Computed values

polar orthorhombic HfO2 (space group 29) with cation-site Y at 6.25% and compensating O vacancies on 1.56% of the O sublattice, -2% biaxially strained (001) film, disorder represented by a single Hf30Y2O63 SQS, concerted polarization flip, polar and spacer layers exchanging roles by DFT-r2SCAN (remark: not checked against measurements) => ferroelectric switching barrier 70.5 meV per formula unit, energy of the switched state relative to the initial state, with the dopant sites unchanged 22.6 meV per formula unit, spontaneous polarisation along c, taken as half the switched charge 53.5 μC cm⁻²
HCl-induced cleavage of the In-O bond in the In(OH)2(H2O)-OGa(OH)2(H2O) cluster model of an In, Ga, Zn or Sn oxide (e.g. IGZO or ITO), in aqueous solution, explicit solvation by 3 extra waters, 1 molar etchant in preassociated form, bond from metal to entering group formed first by LC-ωPBE-D3(BJ)/SMD//B3LYP-D4 (remark: this method missed its lab check; includes the metal's uptake of water; the metal may hold too few waters; forms with a further bridge, which can be much lower, were left out) => first transition-state free energy referenced to the reactants at infinite separation (indium–chlorine bond formation, 25 °C) -61.5 kJ/mol, ΔG(separated reactants → product complex) at 25 °C -87.3 kJ/mol
CH2OH adsorbed on the Rh(211) surface with 1.7 preadsorbed EtCp ligands per nm², 1.78 nm² of surface per periodic cell by r²SCAN+rVV10//rev-vdW-DF2 (remark: the same calculation in rev-vdW-DF2 missed its lab check on clean surfaces; the slab's lower magnetic state isn't used; the clean surface's cell may differ in width) => change in adsorbate binding energy from the clean surface (positive = weakened, negative = strengthened) 0.09 eV
clean (111) facet of bixbyite-structured Y2O3, O atom (in C5HF6O2; bonded to C, and to Y of the surface) of reacted hexafluoroacetylacetone (enol) (split into C5HF6O2 (on Y) and H (on O)), at a coverage of 0.52/nm² by r²SCAN on r²SCAN+rVV10 geometries (remark: other products may be lower) => O Bader charge (ground state) -1.22 e